- zincblende InP in F-43m, No. 216, boron at the phosphorus position, RTA at 300 K, 1×10^20 uncharged defects per cm³, each with 2 unpaired electrons: r2SCAN + T-matrix and Boltzmann transport (remark: this method missed its lab check; leaves out scattering by the defect's spin or reorientation; rough, as its electronic state depends on the k-points; sensitive to a small gap between the defect's levels) 50% accumulation frequency of the lattice thermal conductivity 1.3 THz, MFP at the 50% point of the phonon thermal conductivity accumulation function 280 nm
- zinc-blende ZnSe in F-43m, interstitial Fe, charge +1, 3 unpaired electrons, no free-carrier scattering, 1e20 defects/cm³, 300 K, relaxation-time approximation: PBEsol (partly with r2SCAN force constants) + T-matrix and Boltzmann transport (remark: the same calculation in r2SCAN missed its lab check on dopants that give free carriers; the defect's scattering is probably a little low; leaves out scattering by the defect's spin or reorientation) 50% accumulation frequency of the lattice thermal conductivity 1.1 THz, MFP at the 50% point of the phonon thermal conductivity accumulation function 120 nm
- m-ZrO2, O vacancy, 3-fold O site, uncharged, 1×10²⁰ /cm³ defects, at 300 K, single-mode relaxation-time approximation: PBEsol (partly with r2SCAN force constants) + T-matrix and Boltzmann transport (remark: the same calculation in r2SCAN missed its lab check; the change in the bonds probably reaches beyond the atoms calculated; the host's anharmonic force constants fit less well than usual; a lower structure may have been missed; this charge state may not be the stable one) 50% accumulation frequency of the lattice thermal conductivity 2.7 THz, MFP at the 50% point of the phonon thermal conductivity accumulation function 23 nm
- ZnTe in F-43m, As on Zn's site, charge +1, no free-carrier scattering, 1e20 defects/cm³, 300 K, relaxation-time approximation: HSE06 (partly with r2SCAN force constants) + T-matrix and Boltzmann transport (remark: the same calculation in r2SCAN missed its lab check on dopants that give free carriers; the defect's scattering is probably a little low; from a small supercell, whose images affect the defect strongly) 50% accumulation frequency of the lattice thermal conductivity 1.2 THz, MFP at the 50% point of the phonon thermal conductivity accumulation function 79 nm
- GaInZnO4 in R3m, No. 160, sodium at the indium position, ordered structure, neutral defects at 1 × 10²⁰ cm⁻³, 300 K, RTA: PBEsol (partly with r2SCAN force constants) + T-matrix and Boltzmann transport (remark: the same calculation in r2SCAN missed its lab check; the real, disordered material conducts heat much less well) 50% accumulation frequency of the lattice thermal conductivity 1.3 THz, MFP at the 50% point of the phonon thermal conductivity accumulation function 200 nm
- wurtzite ZnO in P63mc, Cu on Zn's site, charge +1, 2 unpaired electrons, no free-carrier scattering, 1e20 defects/cm³, 300 K, relaxation-time approximation: r2SCAN + T-matrix and Boltzmann transport (remark: this method missed its lab check on dopants that give free carriers; the defect's scattering is probably a little low; leaves out scattering by the defect's spin or reorientation; the change in the bonds probably reaches beyond the atoms calculated; sensitive to a small gap between the defect's levels) 50% accumulation frequency of the lattice thermal conductivity 2.2 THz, MFP at the 50% point of the phonon thermal conductivity accumulation function 97 nm
- monoclinic Ga2O3, sulfur at the oxygen position, off-site S on a threefold O site with two octahedral Ga neighbors, q = +2, 1×10²⁰ cm⁻³ defects, no phonon scattering by free carriers, RTA at T = 300 K: PBEsol (partly with r2SCAN force constants) + T-matrix and Boltzmann transport (remark: the same calculation in r2SCAN missed its lab check on dopants that give free carriers; the defect's scattering is probably a little low) 50% accumulation frequency of the lattice thermal conductivity 2.0 THz, MFP at the 50% point of the phonon thermal conductivity accumulation function 78 nm